Calculated properties

compound  system  theory  remark  ΔE_IS vs. neutral site + HF(g) [eV]  FS energy referenced to the separated reactants, neutral site and gas-phase HF [eV]
regular Ga-O bond in the near-interface region of Al2O3 on the (0001) surface of GaN  0.1 Å into the amorphous Al2O3 from interface 1, the Ga face, (0001), of GaN against Al2O3, total charge 0, reaction: among the atoms of Ga-O + HF, a step that breaks Ga-O, Al-F, O-H and Al-F and forms Ga-F, O-H, O-Al and O-Al  RPBE  one path at one site in one model; not checked against measurements  -0.12  1.30
a regular Al-O bond near the interface of amorphous Al2O3 on amorphous SiO2  0.6 Å into the amorphous Al2O3 from interface 1, total charge 0, reaction: among the atoms of Al-O + HF, a step that breaks Al-O, Al-O, Al-F and O-H and forms Al-F, Al-F, O-H and O-H  DFT-r2SCAN  one path at one site in one model; not checked against measurements  -1.24  -0.84